compound  case  functional  remark  Bader charge on the attacked P atom [e]  AIM charge on the departing oxygen atom [e]  q_Bader(Cl of the molecule) [e]  net atomic charge of the transferred H from Bader analysis [e]
phosphorus-doped oxide (PSG) with 1 P per 8 Si (Si32P4O74 cell)  reaction P-O + HCl → P-Cl + H-O of one molecule with one P-O bond, at one 1.6 Å bond picked for a low transition state, with the attacked P bonded to 4 O, and the leaving O to 2 P at an angle of 133° to the bond, with the molecule beside it, before it reacts  r2SCAN+rVV10  the glass is a bond-switching model  3.78  -1.57  -0.51  0.47